TaNbCN in P4/mmm, under biaxial strain of -1.2% in the (001) plane by r2SCAN => volume 11 Å³ per atom